Sr2Au4ZnSn3 [P-4m2] by r²SCAN -> mean atoms-in-molecules (AIM) charge on Sr 1.45 e, mean atoms-in-molecules (AIM) charge on Au -1.03 e, mean atoms-in-molecules (AIM) charge on Zn 0.31 e, mean atoms-in-molecules (AIM) charge on Sn 0.31 e
Rb2TiP2 [Ibam] by r²SCAN+rVV10 -> mean atoms-in-molecules (AIM) charge on Rb 0.77 e, mean atoms-in-molecules (AIM) charge on Ti 1.57 e, mean atoms-in-molecules (AIM) charge on P -1.55 e
SrAu10Ga2 [Fmmm] by r²SCAN -> mean atoms-in-molecules (AIM) charge on Sr 1.50 e, mean atoms-in-molecules (AIM) charge on Au -0.29 e, mean atoms-in-molecules (AIM) charge on Ga 0.72 e
MgPd3 [Fm-3m] by r²SCAN -> mean atoms-in-molecules (AIM) charge on Mg 1.60 e, mean atoms-in-molecules (AIM) charge on Pd -0.53 e
YScCr2B8 [P2/m] by r²SCAN -> mean atoms-in-molecules (AIM) charge on Y 1.74 e, mean atoms-in-molecules (AIM) charge on Sc 1.70 e, mean atoms-in-molecules (AIM) charge on Cr 0.89 e, mean atoms-in-molecules (AIM) charge on B -0.65 e
C36H26Cl2N2O8 [P-1] by r²SCAN+rVV10 -> mean atoms-in-molecules (AIM) charge on C 0.24 e, mean atoms-in-molecules (AIM) charge on H 0.18 e, mean atoms-in-molecules (AIM) charge on O -1.25 e, mean atoms-in-molecules (AIM) charge on N -1.39 e, mean atoms-in-molecules (AIM) charge on Cl -0.26 e
Rh2PdSn2 [P4/mbm] by r²SCAN -> mean atoms-in-molecules (AIM) charge on Rh -0.59 e, mean atoms-in-molecules (AIM) charge on Pd -0.24 e, mean atoms-in-molecules (AIM) charge on Sn 0.71 e
BaBi4Cu3O12 [Im-3] by r²SCAN+U -> mean atoms-in-molecules (AIM) charge on Ba 1.56 e, mean atoms-in-molecules (AIM) charge on Bi 2.21 e, mean atoms-in-molecules (AIM) charge on Cu 1.17 e, mean atoms-in-molecules (AIM) charge on O -1.16 e
Re3B [Cmcm] by r²SCAN -> mean atoms-in-molecules (AIM) charge on Re 0.20 e, mean atoms-in-molecules (AIM) charge on B -0.59 e
Cd(NH3)2Cl2 [C2/m] by r²SCAN+rVV10 -> mean atoms-in-molecules (AIM) charge on Cd 1.22 e, mean atoms-in-molecules (AIM) charge on N -1.16 e, mean atoms-in-molecules (AIM) charge on H 0.43 e, mean atoms-in-molecules (AIM) charge on Cl -0.72 e
Au5Al [Cmmm] by r²SCAN -> mean atoms-in-molecules (AIM) charge on Au -0.35 e, mean atoms-in-molecules (AIM) charge on Al 1.76 e
CuMgP4O12 [C2/c] by r²SCAN+U -> mean atoms-in-molecules (AIM) charge on Cu 1.41 e, mean atoms-in-molecules (AIM) charge on Mg 1.80 e, mean atoms-in-molecules (AIM) charge on P 3.89 e, mean atoms-in-molecules (AIM) charge on O -1.56 e